Computed values

## calcium monosilicide (space group Cmcm, #63), ideal stoichiometry
r2SCAN + transition-state theory with r2SCAN vibrations results
remark: this method missed its lab check on diffusion in compounds; a lower path may exist; uses lower magnetic states in which it wasn't relaxed
diffusion activation energy Q in the a direction at 300 °C for net transport of entire formula units (not tracer diffusion): 3.17 eV
log10 of the mass-transport (not tracer) diffusion coefficient of whole formula units in cm²/s at 100 °C along the a axis: -42.8
log10 of the mass-transport (not tracer) diffusion coefficient of whole formula units in cm²/s at 300 °C along the a axis: -27.8
log10 of the mass-transport (not tracer) diffusion coefficient of whole formula units in cm²/s at 400 °C along the a axis: -23.7
pre-exponential D<sub>0</sub> of the net-transport diffusivity of entire formula units in the a direction (not a tracer diffusivity): 1 cm²/s
ΔV* for diffusion of whole formula units ∥ a (net transport, not tracer): 0.15 atomic volumes